Simulation summary

When the (100) surface of ZrCoPt2 in I4/mmm (7.8 Å film) is calculated with DFT-PBEsol, the net magnetization is 0.30 μB/atom.
We ran DFT-r2SCAN on the (11-20) surface of ZrFeSb in P63mc (4.3 Å film) and found that its net magnetization is 0.79 μB/atom.
We ran DFT-HSE06 on trigonal VCaRbI6 in P312 and found that its net magnetization is 0.22 μB/atom.
When hexagonal AlMn3Nb2(10-10) in P6_3/mmc (film thickness 4.2 Å) is calculated with DFT-HSE06, the net magnetization is 1.61 μB/atom.
When tetragonal AgCoY2(110) in P4/mmm (film thickness 7.1 Å) is calculated with DFT-r2SCAN, the net magnetization is 0.13 μB/atom.
We ran DFT-HSE06 on a (0001) film of Pd3Cu (about 9 Å thick, with Mn for the outermost Cu) and found that its net magnetization is 0.80 μB/atom.
We ran optPBE-vdW on cubic Co2TiSc(110) in Fm-3m (film thickness 8.5 Å) and found that its net magnetization is 0.00 μB/atom.
When hexagonal Ni3Mg(0001) in P6_3/mmc (film thickness 8.2 Å) is calculated with SOGGA (remark: doubtful), the net magnetization is 0.35 μB/atom.
When monoclinic Co10Rh3Ir3 in C2 is calculated with DFT-r2SCAN, the net magnetization is 1.58 μB/atom.
We ran DFT-r2SCAN on cubic RhIrFeSc(110) in F-43m (film thickness 8.7 Å) and found that its net magnetization is 1.03 μB/atom.
We ran DFT-r2SCAN on MgYLuNi9 in R3m (remark: doubtful) and found that its net magnetization is 0.24 μB/atom.
We ran DFT-PBEsol on tetragonal RhMgSr2O6 in I4/m (remark: not the ground state) and found that its net magnetization is 0.22 μB/atom.